HBr adsorbed on a bare NiSi(010) slab, Pnma convention with the shortest lattice constant along b, molecular adsorbate, areal density 0.89 nm⁻² / r2SCAN+rVV10 (remark: not checked against measurements; the thin slab distorts; the surface is metastable, as it has a lower form; at best metastable, as a reacted form is lower in r2SCAN+rVV10) / E_ads (negative for stable adsorption): -0.43 eV
diffusion of the Si self-interstitial along the Σ5 (210)[001] symmetric tilt grain boundary in fluorite NiSi2 / r²SCAN (remark: not checked against measurements) / [001] migration barrier: 0.56 eV / [12̄0] migration barrier: 0.56 eV
the gas-phase dissociative electron attachment e⁻ + Sn(NMe2)4 → Sn(NMe2)3⁻ + NMe2 / B2GP-PLYP-D3(BJ)//ωB97X-D3(BJ) (remark: not checked against measurements) / thermochemical onset at 0 K: 0.18 eV
sapphire (Al₂O₃), Cl_O–Oᵢ, minimum-energy configuration at every charge state / DD-r2SCAN (remark: not checked against measurements) / Ω_rel for q = -1 with EF at the valence-band maximum: 21.3 Å3 / relaxation volume of the defect with charge -1, electron chemical potential at the CBM: 13.2 Å3 / linear strain dependence of the formation energy under in-plane biaxial tension on (001), defect charge -1, Fermi level pinned at the valence band edge: -712 meV/% / lowest slope of formation energy vs. tensile strain among defect orientations, uniaxial stress along [100], charge -1, Fermi level at the valence band maximum: -256 meV/% / maximum strain derivative of the defect formation energy over orientations, uniaxial tension along [100], charge state -1, Fermi level at the VBM: -244 meV/%